Simulation summary

When the gas-phase protolysis Ru(EtCp)2 + N2H4 → Ru(NH2NH)(EtCp) + EtCpH (EtCpH: 1-ethylcyclopentadiene) is calculated with transition-state theory with Eckart tunneling on r2SCAN-D4//ωB97X-D3(BJ) (remark: the same calculation in ωB97M-V missed its lab check on rates; part of the path wasn't followed, so the barrier may be higher), the log10 k_HPL at 100 °C (k in cm³/molecule/s) is -37.9, the log10 k_HPL at 200 °C (k in cm³/molecule/s) is -32.9, the log10 k_HPL at 300 °C (k in cm³/molecule/s) is -29.7 and the log10 k_HPL at 400 °C (k in cm³/molecule/s) is -27.5.
When the abstraction reaction SiHF3 + H → SiF3 + H2 in the gas phase is calculated with transition-state theory with Eckart tunneling on ωB97M-V//ωB97X-D3(BJ), the log10 k_HPL at 100 °C (k in cm³/molecule/s) is -14.5, the log10 k_HPL at 200 °C (k in cm³/molecule/s) is -13.6, the log10 k_HPL at 300 °C (k in cm³/molecule/s) is -13.0 and the log10 k_HPL at 400 °C (k in cm³/molecule/s) is -12.6.
When the gas-phase silylation Ru(MeCp)2 + SiH4 → Ru(MeCp)(SiH3) + MeCpH (MeCpH: 1-methylcyclopentadiene) is calculated with transition-state theory with Eckart tunneling on r2SCAN-D4//ωB97X-D3(BJ) (remark: not checked against measurements; in ωB97M-V at 300 °C it's limited by the products' separation, so only an upper bound), the log10 k_HPL at 100 °C (k in cm³/molecule/s) is -45.4, the log10 k_HPL at 200 °C (k in cm³/molecule/s) is -37.0, the log10 k_HPL at 300 °C (k in cm³/molecule/s) is -31.5 and the log10 k_HPL at 400 °C (k in cm³/molecule/s) is -27.6.
We ran transition-state theory with Eckart tunneling on PBE0-D3(BJ)//ωB97X-D3(BJ) on the ligand redistribution Ti(CH3)Cl3(g) + AlH3(g) → TiHCl3(g) + AlH2(CH3)(g) (remark: not checked against measurements; a lower saddle may exist; overstated, as the saddle lies below the reactants) and found that its log10 k_HPL at 100 °C (k in cm³/molecule/s) is -13.2, its log10 k_HPL at 200 °C (k in cm³/molecule/s) is -13.3, its log10 k_HPL at 300 °C (k in cm³/molecule/s) is -13.3 and its log10 k_HPL at 400 °C (k in cm³/molecule/s) is -13.3.
We ran transition-state theory with Eckart tunneling on PW6B95-D3(BJ)//ωB97X-D3(BJ) on the gas-phase abstraction Rh(cod)Cp + OH → Rh(cyclo[CH2CH2CHCHCH2CHCHCH])Cp + H2O (cod: 1,5-cyclooctadiene) (remark: not checked against measurements) and found that its log10 k_HPL at 100 °C (k in cm³/molecule/s) is -13.0, its log10 k_HPL at 200 °C (k in cm³/molecule/s) is -13.0, its log10 k_HPL at 300 °C (k in cm³/molecule/s) is -13.0 and its log10 k_HPL at 400 °C (k in cm³/molecule/s) is -12.9.
We ran transition-state theory with Eckart tunneling on PW6B95-D3(BJ)//ωB97X-D3(BJ) on the silyl-transfer reaction SiH2I2 + Si2H6 → SiH3SiHI2 + SiH4 in the gas phase (remark: not checked against measurements) and found that its log10 k_HPL at 100 °C (k in cm³/molecule/s) is -45.8, its log10 k_HPL at 200 °C (k in cm³/molecule/s) is -39.3, its log10 k_HPL at 300 °C (k in cm³/molecule/s) is -35.0 and its log10 k_HPL at 400 °C (k in cm³/molecule/s) is -31.9.
When the gas-phase reaction HfCpCl3 + cyclo[CH2SiH2CH2SiH2] → Hf(CH2SiH2CH2SiH2Cl)CpCl2 (second reactant: a molecular model of a carbosilane ring of two Si; surface modeled: a low-k organosilicate) is calculated with transition-state theory with Eckart tunneling on PW6B95-D3(BJ)//ωB97X-D3(BJ) (remark: not checked against measurements; another of the model's groups binds in the highest saddle, which may lie too low), the log10 k_HPL at 100 °C (k in cm³/molecule/s) is -31.4, the log10 k_HPL at 200 °C (k in cm³/molecule/s) is -28.2, the log10 k_HPL at 300 °C (k in cm³/molecule/s) is -26.1 and the log10 k_HPL at 400 °C (k in cm³/molecule/s) is -24.6.
When the gas-phase reaction between WOF4 and SiH2Cl2 yielding the addition product W(SiH2ClO)ClF4 is calculated with transition-state theory with Eckart tunneling on r2SCAN-D4//ωB97X-D3(BJ) (remark: not checked against measurements; may be far slower at low pressure), the log10 k_HPL at 100 °C (k in cm³/molecule/s) is -24.5, the log10 k_HPL at 200 °C (k in cm³/molecule/s) is -22.5, the log10 k_HPL at 300 °C (k in cm³/molecule/s) is -21.1 and the log10 k_HPL at 400 °C (k in cm³/molecule/s) is -20.1.